Calculated properties

Q: What does ωB97X-D3(BJ) give for gaseous Fe(CO)2⁺ (quartet, cation of: dicarbonyliron)?
A: The iron–carbon distance (centre to ligand) is 1.970 Å and the θ(C–Fe–C) is 180 deg.

Task: estimate the ωB97X-D3(BJ) result for gaseous Fe(CO)2(NO)⁺ (triplet, cation of: dicarbonyl(nitrosyl)iron).
Answer: iron–carbon distance (centre to ligand) 2.036 Å, distance between Fe and N 1.748 Å, θ(C–Fe–C) 148 deg and bond angle ∠(C–Fe–N) 106 deg